Q: What does r2SCAN+rVV10 give for tetragonal Ba5Hf4S13 (I4/mmm)?
A: The mean Bader basin volume (Ba) is 27.4 Å³, the mean Bader basin volume (Hf) is 11.7 Å³ and the mean Bader basin volume (S) is 28.9 Å³.

Q: What does r2SCAN+U+rVV10 give for TlFeI3 (Pnma)?
A: The elastic constant (C44) is 13.9 GPa, the elastic constant (C55) is 12.1 GPa and the elastic constant (C66) is 18.5 GPa.